Simulation summary

Q: What does HSE06 give for HgZn3Te4 (space group Pmc21)?
A: The theoretical least direct gap is 1.48 eV and the theoretical band gap with spin-orbit coupling is 1.24 eV.

Task: estimate the r2SCAN result for monoclinic P₂O₅ (space group C2/c).
Answer: theoretical least direct gap 5.56 eV